Formula  Symmetry  System  Theory  Remark  E<sub>surf</sub> [J/m²]
rhombohedral Ru<sub>5</sub>Ni<sub>2</sub>  R-3m, No. 166  (11-20) slab, film thickness 5.3 Å  HSE03  doubtful: it includes the strain energy of another functional's geometry  2.8
Mn2FeAl3  P4/mmm  (110) surface, 6.0 Å film  vdW-DF  doubtful: it includes the strain energy of another functional's geometry  1.8
Zr2TiZn3  P4/mmm  (101) surface, 6.1 Å film  r2SCAN+SOC  -  2.1
orthorhombic SrPb<sub>2</sub>F<sub>6</sub>  Immm, No. 71  (001) slab, film thickness 12.4 Å  PBEsol  -  0.3
orthorhombic BeZnSe<sub>2</sub>  Pmn2<sub>1</sub>, No. 31  (110) slab, film thickness 10.2 Å  HSE06  -  0.9
tetragonal GdPtSi  I4<sub>1</sub>md, No. 109  (110) slab, film thickness 11.6 Å  r2SCAN  doubtful: it includes the strain energy of another functional's geometry  1.4
tetragonal HfTi<sub>2</sub>Al<sub>2</sub>  P4/mbm, No. 127  (100) slab, film thickness 11.1 Å  PBEsol  -  2.1
tetragonal YTi<sub>2</sub>Al<sub>4</sub>  I4/mmm, No. 139  (100) slab, film thickness 10.3 Å  rMS-RPBEl  doubtful: it includes the strain energy of another functional's geometry  1.7